| formula | space group | case | theory | remark | result |
|---|---|---|---|---|---|
| c-BN | - | substitutional Fe on the B site, net spin moment: 0 μB for charge +1, 1 μB for charge 0, metastable defect configuration for charge 0 | DD-r²SCAN + one-dimensional multiphonon theory with HSE06 coupling | a lower electronic state was found; other routes probably dominate; such values missed their lab check badly, and real capture can be far faster | direct nonradiative multiphonon hole capture cross section at room temperature, initial charge state 0 7.4e-21 cm² |
| zinc-blende GaAs | F$\bar{4}$3m, cubic | substitutional Os on the Ga site, M$_{tot}$ = 0 μ_B at q = +1, M$_{tot}$ = 1 μ_B at q = 0 | r²SCAN + one-dimensional multiphonon theory with HSE06 coupling | other routes probably dominate; such values missed their lab check badly, and real capture can be far faster | direct nonradiative multiphonon hole capture cross section at room temperature, initial charge state 0 5.3e-20 cm² |
| α-quartz SiO2 | P3221 | N on O's site next to interstitial H, net spin 1 μB at charge +1 and 0 μB at charge 0 | HISS + one-dimensional multiphonon theory with HSE06 coupling | such values missed their lab check badly, and real capture can be far faster | direct nonradiative multiphonon hole capture cross section at room temperature, initial charge state 0 2.6e-16 cm² |
| rutile TiO$_{2}$ | P4$_{2}$/mnm, tetragonal | substitutional Mo on the Ti site, net spin moment: 2 μB for charge 0, 3 μB for charge -1, metastable defect configuration for charge 0 | HISS + one-dimensional multiphonon theory with HSE06 coupling | the carrier changes its orbital on the way; depends on the cell's size; from an extrapolated curve; other routes probably dominate; such values missed their lab check badly, and real capture can be far faster | electron capture cross-section σ$_{n}$ at room temperature via direct multiphonon emission, defect charge q = 0 before capture 4.8e-18 cm² |
| rhombohedral LaAlO$_{3}$ | R$\bar{3}$c, rhombohedral | substitutional Cu on the Al site, M$_{tot}$ = 1 μ_B at q = +1, M$_{tot}$ = 2 μ_B at q = 0 | r²SCAN + one-dimensional multiphonon theory with HSE06 coupling | from an extrapolated curve; such values missed their lab check badly, and real capture can be far faster | direct nonradiative multiphonon hole capture cross section at room temperature, initial charge state 0 4.1e-17 cm² |
| zinc-blende GaP | - | substitutional Ir on the Ga site, M$_{tot}$ = 0 μ_B at q = +2, M$_{tot}$ = 1 μ_B at q = +1 | DD-r²SCAN + one-dimensional multiphonon theory with HSE06 coupling | such values missed their lab check badly, and real capture can be far faster | direct nonradiative multiphonon hole capture cross section at room temperature, initial charge state +1 9.9e-16 cm² |
| α-Al$_{2}$O$_{3}$ | - | substitutional As on the Al site, net spin moment: 1 μB for charge -3, 0 μB for charge -4, metastable defect configuration for charge -4 | HISS + one-dimensional multiphonon theory with HSE06 coupling | one charge is never the lowest (negative U); an unsure charge correction; the repulsion is overstated; depends on where the coupling is taken; such values missed their lab check badly, and real capture can be far faster | electron capture cross-section σ$_{n}$ at room temperature via direct multiphonon emission, defect charge q = -3 before capture 2.5e-22 cm² |
| β-Ga$_{2}$O$_{3}$ | C2/m, monoclinic | complex of an O vacancy and substitutional Zr on the Ga site, on an Ga site with 6 O neighbours (mean 2.00 Å) and an O site with 4 Ga neighbours (mean 2.01 Å), total moment 1 μB at q = +2 and 0 μB at q = +1, metastable geometry at q = +2 and +1 | HSE06 + one-dimensional multiphonon theory | one charge is never the lowest (negative U); the pair isn't bound at some charges; near or past the s-wave limit, so it only shows fast capture; such values missed their lab check badly, and real capture can be far faster | electron capture cross-section σ$_{n}$ at room temperature via direct multiphonon emission, defect charge q = +2 before capture 1.7e-13 cm²; electron capture cross-section σ$_{n}$ at 150 K via direct multiphonon emission, defect charge q = +2 before capture 1.4e-13 cm²; electron capture cross-section σ$_{n}$ at 450 K via direct multiphonon emission, defect charge q = +2 before capture 2.1e-13 cm²; direct multiphonon rate coefficient for electron capture at room temperature into the defect with initial charge q = +2 3.7e-06 cm³/s; activation energy of the electron capture cross-section near 300 K, charge state +2 0.01 eV |
| diamond cubic Si | Fd-3m | Tc on Si's site, net spin 1 μB at charge 0 and 0 μB at charge -1 | r²SCAN + one-dimensional multiphonon theory with HSE06 coupling | other routes probably dominate; such values missed their lab check badly, and real capture can be far faster | direct nonradiative multiphonon hole capture cross section at room temperature, initial charge state -1 1.2e-20 cm² |
| ZrSiO$_{4}$ | I4$_{1}$/amd, tetragonal | substitutional P on the Si site, net spin moment: 1 μB for charge -2, 0 μB for charge -3, metastable defect configuration for charge -2 | r²SCAN + one-dimensional multiphonon theory with HSE06 coupling | it has rearranged away from the named sites; one charge is never the lowest (negative U); the repulsion is overstated; such values missed their lab check badly, and real capture can be far faster | electron capture cross-section σ$_{n}$ at room temperature via direct multiphonon emission, defect charge q = -2 before capture 1.2e-22 cm² |
| tetragonal SrTiO$_{3}$ | - | Ti vacancy, M$_{tot}$ = 1 μ_B at q = -3, M$_{tot}$ = 0 μ_B at q = -4 | HISS + one-dimensional multiphonon theory with HSE06 coupling | one charge is never the lowest (negative U); depends on the cell's size; may include a distortion of the host itself; such values missed their lab check badly, and real capture can be far faster | electron capture cross-section σ$_{n}$ at room temperature via direct multiphonon emission, defect charge q = -3 before capture 1.3e-18 cm² |
| m-HfO$_{2}$ | - | complex of an O vacancy and substitutional Y on the Hf site, O site with Hf coordination number 3 and average bond distance 2.08 Å, supercell moment 0 μB for charge -1, 1 μB for charge -2 | HISS + one-dimensional multiphonon theory with HSE06 coupling | the pair isn't bound at some charges; such values missed their lab check badly, and real capture can be far faster | electron capture cross-section σ$_{n}$ at room temperature via direct multiphonon emission, defect charge q = -1 before capture 3e-18 cm² |
| wurtzite ZnO | - | complex of a H interstitial and substitutional Sn on the Zn site, net spin moment: 0 μB for charge +3, 1 μB for charge +2, metastable defect configuration for charge +3 | HSE06 + one-dimensional multiphonon theory | one charge is never the lowest (negative U); the pair isn't bound at some charges; one vibration describes it poorly; from an extrapolated curve; near or past the s-wave limit, so it only shows fast capture; such values missed their lab check badly, and real capture can be far faster | electron capture cross-section σ$_{n}$ at room temperature via direct multiphonon emission, defect charge q = +3 before capture 1.3e-11 cm²; electron capture cross-section σ$_{n}$ at 150 K via direct multiphonon emission, defect charge q = +3 before capture 2.6e-11 cm²; electron capture cross-section σ$_{n}$ at 450 K via direct multiphonon emission, defect charge q = +3 before capture 8e-12 cm²; direct multiphonon rate coefficient for electron capture at room temperature into the defect with initial charge q = +3 0.00030 cm³/s; activation energy of the electron capture cross-section near 300 K, charge state +3 -0.03 eV |
| InGaZnO$_{4}$ | P2/m, monoclinic | complex of a native O interstitial and substitutional Al on the Zn site, cation-ordered cell, M = 1 μB at charge 0, M = 0 μB at charge -1 | DD-r²SCAN + one-dimensional multiphonon theory with HSE06 coupling | one charge is never the lowest (negative U); other routes probably dominate; such values missed their lab check badly, and real capture can be far faster | direct nonradiative multiphonon hole capture cross section at room temperature, initial charge state -1 8.7e-19 cm² |
| cubic diamond (C) | - | N interstitial, M$_{tot}$ = 0 μ_B at q = +1, M$_{tot}$ = 1 μ_B at q = 0 | DD-r²SCAN + one-dimensional multiphonon theory with HSE06 coupling | such values missed their lab check badly, and real capture can be far faster | direct nonradiative multiphonon hole capture cross section at room temperature, initial charge state 0 5.9e-19 cm² |
| HfZrO4 | Pc | Sc on Hf's site next to a vacancy of O, on the O site with 2 Hf + 2 Zr neighbours at a mean 2.19 Å, net spin 1 μB at charge -2 and 0 μB at charge -3, in a metastable form at charge -3 | DD-r²SCAN + one-dimensional multiphonon theory with HSE06 coupling | the pair isn't bound at some charges; such values missed their lab check badly, and real capture can be far faster | electron capture cross-section σ$_{n}$ at room temperature via direct multiphonon emission, defect charge q = -2 before capture 1.4e-18 cm² |
| m-ZrO$_{2}$ | - | substitutional N on the O site, oxygen site having 3 zirconium neighbours, mean distance 2.09 Å, excess of spin-up over spin-down worth 1 μB at charge 0 and 0 μB at charge -1, charge -1 relaxed to a metastable form | HISS + one-dimensional multiphonon theory with HSE06 coupling | one charge is never the lowest (negative U); the host also self-traps holes; other routes probably dominate; such values missed their lab check badly, and real capture can be far faster | direct nonradiative multiphonon hole capture cross section at room temperature, initial charge state -1 2.5e-17 cm² |
| 3C-SiC | F$\bar{4}$3m, cubic | substitutional B on the C site, M$_{tot}$ = 1 μ_B at q = 0, M$_{tot}$ = 0 μ_B at q = -1 | HSE06 + one-dimensional multiphonon theory | the carrier changes its orbital on the way; other routes probably dominate; such values missed their lab check badly, and real capture can be far faster | electron capture cross-section σ$_{n}$ at room temperature via direct multiphonon emission, defect charge q = 0 before capture 2.1e-21 cm²; electron capture cross-section σ$_{n}$ at 150 K via direct multiphonon emission, defect charge q = 0 before capture 1.5e-21 cm²; electron capture cross-section σ$_{n}$ at 450 K via direct multiphonon emission, defect charge q = 0 before capture 4.9e-21 cm²; direct multiphonon rate coefficient for electron capture at room temperature into the defect with initial charge q = 0 4.4e-14 cm³/s; activation energy of the electron capture cross-section near 300 K, charge state 0 0.04 eV |
| wurtzite AlN | P63mc | C on Al's site, net spin 1 μB at charge 0 and 0 μB at charge -1 | r²SCAN + one-dimensional multiphonon theory with HSE06 coupling | such values missed their lab check badly, and real capture can be far faster | electron capture cross-section σ$_{n}$ at room temperature via direct multiphonon emission, defect charge q = 0 before capture 4.4e-15 cm² |
| bixbyite Y$_{2}$O$_{3}$ | - | substitutional Bi on the Y site, yttrium site having 6 oxygen neighbours, mean distance 2.28 Å, excess of spin-up over spin-down worth 1 μB at charge -1 and 0 μB at charge -2, charge -2 relaxed to a metastable form | DD-r²SCAN + one-dimensional multiphonon theory with HSE06 coupling | one charge is never the lowest (negative U); such values missed their lab check badly, and real capture can be far faster | electron capture cross-section σ$_{n}$ at room temperature via direct multiphonon emission, defect charge q = -1 before capture 5.9e-17 cm² |
| hexagonal La2O3 | P-3m1 | Cr on La's site, net spin 5 μB at charge -2 and 4 μB at charge -3 | HSE06 + one-dimensional multiphonon theory | one charge is never the lowest (negative U); the spin is unsure; it has rearranged away from the named sites; such values missed their lab check badly, and real capture can be far faster | electron capture cross-section σ$_{n}$ at room temperature via direct multiphonon emission, defect charge q = -2 before capture 1e-17 cm²; electron capture cross-section σ$_{n}$ at 150 K via direct multiphonon emission, defect charge q = -2 before capture 6.6e-19 cm²; electron capture cross-section σ$_{n}$ at 450 K via direct multiphonon emission, defect charge q = -2 before capture 3.3e-17 cm²; direct multiphonon rate coefficient for electron capture at room temperature into the defect with initial charge q = -2 1.1e-10 cm³/s; activation energy of the electron capture cross-section near 300 K, charge state -2 0.09 eV |
| zinc-blende ZnS | F-43m | Au on Zn's site, net spin 1 μB at charge 0 and 0 μB at charge -1 | HSE06 + one-dimensional multiphonon theory | from an extrapolated curve; other routes probably dominate; such values missed their lab check badly, and real capture can be far faster | direct nonradiative multiphonon hole capture cross section at room temperature, initial charge state -1 1.2e-19 cm²; direct nonradiative multiphonon hole capture cross section at T = 150 K, initial charge state -1 1.8e-21 cm²; direct nonradiative multiphonon hole capture cross section at T = 450 K, initial charge state -1 2.5e-18 cm²; direct multiphonon rate coefficient for hole capture at room temperature into the defect with initial charge q = -1 1.3e-12 cm³/s; E$_{a}$(σ$_{p}$) near 300 K, q = -1 before capture 0.19 eV |
| 2H-WS$_{2}$ | - | H interstitial, net spin moment: 0 μB for charge +1, 1 μB for charge 0, metastable defect configuration for charge +1 | r²SCAN + one-dimensional multiphonon theory with HSE06 coupling | one vibration describes it poorly; such values missed their lab check badly, and real capture can be far faster | direct nonradiative multiphonon hole capture cross section at room temperature, initial charge state 0 2.1e-15 cm² |
| wurtzite GaN | P6$_{3}$mc, hexagonal | complex of a N vacancy and substitutional Al on the Ga site, M$_{tot}$ = 0 μ_B at q = +3, M$_{tot}$ = 1 μ_B at q = +2 | HISS + one-dimensional multiphonon theory with HSE06 coupling | one charge is never the lowest (negative U); the pair isn't bound at some charges; from an extrapolated curve; other routes probably dominate; such values missed their lab check badly, and real capture can be far faster | electron capture cross-section σ$_{n}$ at room temperature via direct multiphonon emission, defect charge q = +3 before capture 1.4e-22 cm² |
| rock-salt MgO | - | substitutional C on the O site, net spin moment: 1 μB for charge +3, 2 μB for charge +2, metastable defect configuration for charge +2 | HISS + one-dimensional multiphonon theory with HSE06 coupling | it has rearranged away from the named sites; one charge is never the lowest (negative U); from an extrapolated curve; such values missed their lab check badly, and real capture can be far faster | electron capture cross-section σ$_{n}$ at room temperature via direct multiphonon emission, defect charge q = +3 before capture 7e-16 cm² |
| bixbyite In$_{2}$O$_{3}$ | - | complex of a H interstitial and substitutional Zn on the In site, indium site having 6 oxygen neighbours, mean distance 2.19 Å, excess of spin-up over spin-down worth 1 μB at charge +1 and 0 μB at charge 0, charge 0 relaxed to a metastable form | HISS + one-dimensional multiphonon theory with HSE06 coupling | the carrier changes its orbital on the way; other routes probably dominate; such values missed their lab check badly, and real capture can be far faster | electron capture cross-section σ$_{n}$ at room temperature via direct multiphonon emission, defect charge q = +1 before capture 1.1e-18 cm² |
| zinc-blende ZnTe | - | substitutional Ge on the Zn site, M$_{tot}$ = 1 μ_B at q = +1, M$_{tot}$ = 0 μ_B at q = 0 | HSE06 + one-dimensional multiphonon theory | other routes probably dominate; depends on where the coupling is taken; such values missed their lab check badly, and real capture can be far faster | direct nonradiative multiphonon hole capture cross section at room temperature, initial charge state 0 3.9e-23 cm²; direct nonradiative multiphonon hole capture cross section at T = 450 K, initial charge state 0 1.8e-21 cm²; direct multiphonon rate coefficient for hole capture at room temperature into the defect with initial charge q = 0 5.4e-16 cm³/s; E$_{a}$(σ$_{p}$) near 300 K, q = 0 before capture 0.26 eV |
| HfSiO$_{4}$ | I4$_{1}$/amd, tetragonal | substitutional N on the O site, M$_{tot}$ = 1 μ_B at q = 0, M$_{tot}$ = 0 μ_B at q = -1 | HISS + one-dimensional multiphonon theory with HSE06 coupling | other routes probably dominate; such values missed their lab check badly, and real capture can be far faster | direct nonradiative multiphonon hole capture cross section at room temperature, initial charge state -1 3e-20 cm² |
| rutile GeO$_{2}$ | P4$_{2}$/mnm, tetragonal | substitutional Zn on the Ge site, M$_{tot}$ = 1 μ_B at q = -1, M$_{tot}$ = 0 μ_B at q = -2 | HISS + one-dimensional multiphonon theory with HSE06 coupling | other routes probably dominate; such values missed their lab check badly, and real capture can be far faster | direct nonradiative multiphonon hole capture cross section at room temperature, initial charge state -2 1.7e-22 cm² |